DFT results

Formula, Case, Theory, Remark, Result
amorphous Ga-Zn oxide (Ga:Zn = 5:1), "Ga atom (bonded to 4 O; 3.28 Å from the defect) at interstitial H (charge -1; as H on metal; nearest metals Ga at 1.5 Å, Zn at 2.0 Å, Ga at 3.0 Å, Ga at 3.3 Å and Ga at 3.3 Å)", LAK on r2SCAN geometries, such values missed their lab check; a learned potential made the glass; usually not the lowest form at this charge; includes a lasting rearrangement of the glass, C_Q(⁷¹Ga) 11.7 MHz
a-InGaZnO (In:Ga:Zn = 1:3:6), "Ga atom (bonded to 4 O; 2.53 Å from the defect) at interstitial H (charge -1; as H on metal; nearest metals Zn at 1.6 Å, Zn at 1.8 Å, Ga at 2.5 Å, Zn at 3.1 Å and Zn at 3.3 Å)", HSE06 on r2SCAN geometries, such values missed their lab check; a learned potential made the glass; usually not the lowest form at this charge, C_Q(⁷¹Ga) -22.1 MHz
a-InGaZnO (In:Ga:Zn = 2:3:1), "Ga atom (bonded to 5 O at 1.85 to 2.09 Å), melt-quench model no. 7, without defects", r2SCAN with semicore states, such values missed their lab check; a learned potential made the glass, C_Q(⁷¹Ga) -23.6 MHz
amorphous gallium zinc oxide with an atomic Ga:Zn ratio of 2:1, "Ga atom (bonded to 4 O at 1.80 to 1.85 Å), melt-quench model no. 3, without defects", r2SCAN with semicore states, such values missed their lab check; a learned potential made the glass, C_Q(⁷¹Ga) 11.5 MHz
amorphous indium gallium oxide with an atomic In:Ga ratio of 1:5, "Ga atom (bonded to 5 O; 3.87 Å from the defect) at an O vacancy holding one H (charge +1; as H on metal; the missing O was bonded to 1 In and 2 Ga; nearest metals Ga at 1.7 Å, Ga at 1.8 Å, In at 2.6 Å, Ga at 3.3 Å and In at 3.7 Å)", DFT-r2SCAN, such values missed their lab check; a learned potential made the glass, C_Q(⁷¹Ga) 15.1 MHz; asymmetry η_Q of the quadrupole coupling tensor 0.21
amorphous Ga2O3, "Ga atom (bonded to 5 O; to 4 O without the defect; 2.63 Å from the defect) at interstitial H (charge -1; as H on metal; nearest metals Ga at 1.7 Å, Ga at 1.8 Å, Ga at 2.6 Å, Ga at 2.9 Å and Ga at 3.2 Å)", HSE06 on r2SCAN geometries, such values missed their lab check; a learned potential made the glass; usually not the lowest form at this charge, C_Q(⁷¹Ga) 13.3 MHz
amorphous indium gallium oxide with an atomic In:Ga ratio of 1:2, "Ga atom (bonded to 5 O; 3.69 Å from the defect) at interstitial H (charge +1; as a hydroxyl; nearest metals Ga at 2.5 Å, Ga at 2.7 Å, Ga at 2.7 Å, In at 2.7 Å and Ga at 3.3 Å)", LAK on r2SCAN geometries, such values missed their lab check; a learned potential made the glass, C_Q(⁷¹Ga) -23.2 MHz
amorphous In-Ga-Zn oxide (In:Ga:Zn = 1:4:1), "Ga atom (bonded to 4 O at 1.84 to 1.89 Å), defect-free, quenched sample 8", LAK on r2SCAN geometries, such values missed their lab check; a learned potential made the glass, C_Q(⁷¹Ga) -17.5 MHz
amorphous indium gallium oxide with an atomic In:Ga ratio of 2:1, "Ga atom (bonded to 6 O; 3.72 Å from the defect) at an O vacancy holding one H (charge +1; as H on metal; the missing O was bonded to 2 In and 2 Ga; nearest metals In at 1.9 Å, Ga at 2.0 Å, In at 2.1 Å, Ga at 2.9 Å and Ga at 3.6 Å)", DFT-r2SCAN, such values missed their lab check; a learned potential made the glass; includes a lasting rearrangement of the glass, C_Q(⁷¹Ga) 23.6 MHz; asymmetry η_Q of the quadrupole coupling tensor 0.61
amorphous gallium zinc oxide with an atomic Ga:Zn ratio of 1:1, "Ga atom (bonded to 4 O; 3.60 Å from the defect) at an O vacancy holding one H (charge +1; as H on metal; the missing O was bonded to 2 Ga and 1 Zn; nearest metals Ga at 1.8 Å, Zn at 2.0 Å, Ga at 3.1 Å, Ga at 3.5 Å and Zn at 3.6 Å)", LAK on r2SCAN geometries, such values missed their lab check; a learned potential made the glass, C_Q(⁷¹Ga) 26.2 MHz
a-InGaZnO (In:Ga:Zn = 3:2:1), "Ga atom (bonded to 4 O; 3.07 Å from the defect) at an O vacancy holding one H (charge -1; as H on metal; the missing O was bonded to 2 In, 1 Ga and 1 Zn; nearest metals Ga at 2.1 Å, In at 2.1 Å, Zn at 2.5 Å, In at 2.5 Å and In at 3.6 Å)", DFT-r2SCAN, "such values missed their lab check; a learned potential made the glass; metals trap two of the electrons, and in HSE06 such forms are almost never as stable as charge +1; includes a lasting rearrangement of the glass", C_Q(⁷¹Ga) -11.7 MHz; asymmetry η_Q of the quadrupole coupling tensor 0.85
amorphous indium gallium oxide with an atomic In:Ga ratio of 1:1, "Ga atom (bonded to 5 O and 1 H; to 5 O without the defect; 1.73 Å from the defect) at interstitial H (charge -1; as H on metal; nearest metals Ga at 1.5 Å, Ga at 1.7 Å, Ga at 2.9 Å, In at 3.0 Å and In at 3.3 Å)", HSE06 on r2SCAN geometries, such values missed their lab check; a learned potential made the glass; usually not the lowest form at this charge, C_Q(⁷¹Ga) -9.7 MHz
a-InGaZnO (In:Ga:Zn = 1:2:1), "Ga atom (bonded to 4 O; 2.97 Å from the defect) at an O vacancy (charge 0; the missing O was bonded to 2 Ga and 1 Zn; nearest metals Ga at 1.6 Å, Ga at 1.9 Å, Zn at 2.6 Å, Ga at 3.0 Å and Ga at 3.1 Å)", HSE06 on r2SCAN geometries, "such values missed their lab check; a learned potential made the glass; the sign means little, as η is near 1", C_Q(⁷¹Ga) 9.6 MHz
amorphous Ga-Zn oxide (Ga:Zn = 1:2), "Ga atom (bonded to 4 O at 1.80 to 1.88 Å) (the higher in coupling of 2 such), defect-free, quenched sample 3", LAK on r2SCAN geometries, such values missed their lab check; a learned potential made the glass, C_Q(⁷¹Ga) -9.6 MHz